{"compound": "polar orthorhombic HfO2", "space_group": "Pca2_1", "system": "complex formed by Hf-site Si and Hf-site Si (SiHf–SiHf), charge -1, spin 1/2, about C1 symmetry, nucleus: O with 2 Si at 1.69 to 1.81 Å and 1 Hf at 2.53 Å, 1.69 Å from the atom with the most spin", "method": "r2SCAN on HSE06 geometries", "remark": "this charge is never the stable one; the electron may be partly the host's own; in a test radical the isotropic part was over 25% off the all-electron value", "¹⁷O A_iso [MHz]": -84.5, "anisotropic ¹⁷O hyperfine coupling constant b (A∥ = a + 2b) [MHz]": -7.81}
{"compound": "HfZrO4", "space_group": "Pc", "system": "Hf-site Pt (PtHf), polar orthorhombic phase, Hf and Zr in alternate (001) planes, charge -1, spin 1/2, about C1 symmetry, nucleus: O with 1 Pt at 2.07 Å, 2 Zr at 2.18 to 2.27 Å and 1 Hf at 2.26 Å, 2.07 Å from the atom with the most spin", "method": "PBEsol on HSE06 geometries", "¹⁷O A_iso [MHz]": -7.00, "anisotropic ¹⁷O hyperfine coupling constant b (A∥ = a + 2b) [MHz]": -2.51, "electric quadrupole interaction constant eQV_zz/h of O-17 [MHz]": -4.46, "net unpaired spin inside the atomic Voronoi polyhedron [electrons]": 0.013}
{"compound": "α-Al2O3", "space_group": "R-3c", "system": "interstitial Rh, charge 0, spin 1/2, about C1 symmetry, nucleus: O with 4 Al at 1.89 to 2.01 Å and 1 Rh at 2.41 Å, 2.41 Å from the atom with the most spin", "method": "DFT-HSE06", "¹⁷O A_iso [MHz]": -43.3, "anisotropic ¹⁷O hyperfine coupling constant b (A∥ = a + 2b) [MHz]": -7.49, "net unpaired spin inside the atomic Voronoi polyhedron [electrons]": 0.048, "local s-channel spin population (PAW-sphere projection) [electrons]": 0.005, "PAW-sphere p spin population of the atom [electrons]": 0.033}
{"compound": "HfSiO4", "space_group": "I41/amd", "system": "La on Hf's site next to a vacancy of O, charge 0, spin 1/2, about Cs symmetry, nucleus: O with 1 Si at 1.61 Å, 1 Hf at 2.16 Å and 1 La at 2.31 Å, 5.65 Å from the atom with the most spin", "method": "r2SCAN on HSE06 geometries", "remark": "this charge is never the stable one; in a test radical the isotropic part was over 25% off the all-electron value", "¹⁷O A_iso [MHz]": -7.20, "anisotropic ¹⁷O hyperfine coupling constant b (A∥ = a + 2b) [MHz]": -0.91}
{"compound": "beta-Ga2O3", "space_group": "C2/m", "system": "In on Ga's site next to Mg on Ga's site, charge 0, spin 1/2, on the Ga site with 6 O at a mean 2.00 Å and the Ga site with 6 O at a mean 2.00 Å, about C1 symmetry, nucleus: O with 2 Ga at 1.80 to 1.82 Å and 1 Mg at 1.97 Å, 2.87 Å from the atom with the most spin", "method": "PBEsol on HSE06 geometries", "¹⁷O A_iso [MHz]": -5.90, "anisotropic ¹⁷O hyperfine coupling constant b (A∥ = a + 2b) [MHz]": -14.4, "electric quadrupole interaction constant eQV_zz/h of O-17 [MHz]": 4.14, "net unpaired spin inside the atomic Voronoi polyhedron [electrons]": 0.092}
{"compound": "α-quartz GeO2", "space_group": "P3_121", "system": "complex formed by Ge-site Al and O-site N (AlGe–NO), charge 0, spin 1, about C1 symmetry, nucleus: O with 2 Ge at 1.75 Å, 3.18 Å from the atom with the most spin", "method": "DD-PBE0 on HSE06 geometries", "¹⁷O A_iso [MHz]": -2.56, "anisotropic ¹⁷O hyperfine coupling constant b (A∥ = a + 2b) [MHz]": -0.88, "electric quadrupole interaction constant eQV_zz/h of O-17 [MHz]": -7.40, "net unpaired spin inside the atomic Voronoi polyhedron [electrons]": 0.009}
{"compound": "alpha-quartz SiO2", "space_group": "P3_221", "system": "complex formed by Si-site As and O-site S (AsSi–SO), charge 0, spin 1/2, about C1 symmetry, nucleus: O with 1 Si at 1.63 Å and 1 As at 1.79 Å, 4.02 Å from the atom with the most spin", "method": "DFT-HSE06", "¹⁷O A_iso [MHz]": -96.3, "anisotropic ¹⁷O hyperfine coupling constant b (A∥ = a + 2b) [MHz]": -31.6, "electric quadrupole interaction constant eQV_zz/h of O-17 [MHz]": -6.29, "EFG asymmetry (Vxx − Vyy)/Vzz": 0.66, "net unpaired spin inside the atomic Voronoi polyhedron [electrons]": 0.179, "local s-channel spin population (PAW-sphere projection) [electrons]": 0.012}
{"compound": "monoclinic ZrO2", "space_group": "P21/c", "system": "C on O's site next to Sr on Zr's site, charge -1, spin 1/2, on the O site with 3 Zr at a mean 2.09 Å, about C1 symmetry, nucleus: O with 1 C at 1.44 Å and 3 Zr at 2.22 to 2.25 Å, 1.44 Å from the atom with the most spin", "method": "r2SCAN on HSE06 geometries", "remark": "in a test radical the isotropic part was over 25% off the all-electron value", "¹⁷O A_iso [MHz]": -20.6, "anisotropic ¹⁷O hyperfine coupling constant b (A∥ = a + 2b) [MHz]": -11.5}
{"compound": "tetragonal rutile SnO2", "system": "Sn-site Sc (ScSn), charge +1, spin 1, about C2v symmetry, nucleus: O with 2 Sn at 2.06 Å and 1 Sc at 2.08 Å, 2.9 Å from the atom with the most spin, mean of 2 alike", "method": "DD-PBE0 on HSE06 geometries", "¹⁷O A_iso [MHz]": -3.84, "anisotropic ¹⁷O hyperfine coupling constant b (A∥ = a + 2b) [MHz]": -2.77, "electric quadrupole interaction constant eQV_zz/h of O-17 [MHz]": 4.88, "net unpaired spin inside the atomic Voronoi polyhedron [electrons]": 0.044}
{"compound": "MgO", "space_group": "Fm-3m", "system": "Cd on Mg's site, charge +1, spin 1/2, about D2h symmetry, nucleus: O with 5 Mg at 2.09 to 2.15 Å and 1 Cd at 2.17 Å, 3.04 Å from the atom with the most spin, mean of 2 alike", "method": "PBEsol on HSE06 geometries", "¹⁷O A_iso [MHz]": -11.1, "anisotropic ¹⁷O hyperfine coupling constant b (A∥ = a + 2b) [MHz]": -20.2, "electric quadrupole interaction constant eQV_zz/h of O-17 [MHz]": -3.59, "net unpaired spin inside the atomic Voronoi polyhedron [electrons]": 0.127}
{"compound": "rutile (TiO2)", "system": "complex formed by O-site F and O-site F (FO–FO), charge +1, spin 1/2, about C1 symmetry, nucleus: O with 3 Ti at 1.86 to 2.02 Å, 2.02 Å from the atom with the most spin", "method": "DFT-HSE06", "remark": "this charge is never the stable one", "¹⁷O A_iso [MHz]": 6.20, "anisotropic ¹⁷O hyperfine coupling constant b (A∥ = a + 2b) [MHz]": -2.70, "net unpaired spin inside the atomic Voronoi polyhedron [electrons]": 0.015, "local s-channel spin population (PAW-sphere projection) [electrons]": -0.001, "PAW-sphere p spin population of the atom [electrons]": -0.008}
{"compound": "zincite (ZnO)", "system": "complex formed by Zn-site Cu and Zn-site Mg (CuZn–MgZn), charge 0, spin 1/2, about C1 symmetry, nucleus: O with 4 Zn at 1.97 to 1.98 Å, 4.94 Å from the atom with the most spin", "method": "r2SCAN on HSE06 geometries", "remark": "in a test radical the isotropic part was over 25% off the all-electron value", "¹⁷O A_iso [MHz]": -2.06, "anisotropic ¹⁷O hyperfine coupling constant b (A∥ = a + 2b) [MHz]": -1.17}